## ThIr3 (0001) surface (R-3m)
RPBE results
adsorption energy of atomic oxygen at the GGA-RPBE level: -1.14 eV
adsorption energy of atomic nitrogen at the GGA-RPBE level: -0.54 eV
difference in energy of adsorption (N minus O) at the GGA-RPBE level: 0.591 eV

## Zr2Ta3Ge4 (100) surface (P21/c)
RPBE results
adsorption energy of atomic oxygen at the GGA-RPBE level: -1.62 eV